First-principles data

We ran r²SCAN+rVV10 on Br₂₅NaTc₁₂ (space group P-1) and found that its average atomic basin volume of sodium from Bader analysis is 11.1 Å³, its average atomic basin volume of technetium from Bader analysis is 15.3 Å³ and its average atomic basin volume of bromine from Bader analysis is 34.4 Å³.
We ran DFT (r2SCAN) on S₃TiV (space group P2₁/m) and found that its V_zz at the Ti nucleus is -2.77 ×10²¹ V/m², its EFG asymmetry parameter η at the Ti site is 0.12, its Ti quadrupolar coupling magnitude is 16.6 MHz, its highest zero-field quadrupole resonance frequency of the Ti nuclei is 3.54 MHz, its V_zz at the V nucleus is 2.61 ×10²¹ V/m² and its EFG asymmetry parameter η at the V site is 0.79.